First-principles data

crystal; system; method; remark; core-level C 1s binding-energy shift (relative to C bonded to 3 H and C in gaseous SiH2(NEt2)2) [eV]
(101) surface of α-cristobalite SiO2 with a single-silanol density of 4.9 nm⁻²; "C atom (in a molecule with no bond to the surface; bonded to 3 H and C; one of 4 alike) of intact adsorbed SiH2(NEt2)2, surface concentration Γ = 0.61 nm⁻²"; HSE06 ΔSCF on r²SCAN+rVV10 geometries; not checked against measurements; 0.36